Simulation summary

scandium indium chloride (ScIn2Cl5) [Pnma, no. 62] by r2SCAN+rVV10 => smallest energy separation to the next band among states near the valence band maximum 0.00 eV, effective hole mass mh* along the direction of smallest mass 1.24 m₀, largest principal effective mass of holes 5.23 m₀, splitting between the spin-up and spin-down valence band maxima 0.00 eV, splitting between the top two valence bands at the VBM 0.16 eV
NbSiO4 [I41/amd, no. 141] by a calculation of effective masses (r2SCAN on HSE06's structure, without spin-orbit coupling) (remark: or more) => smallest energy separation to the next band among states near the valence band maximum 3.00 eV, splitting between the top two valence bands at the VBM 3.00 eV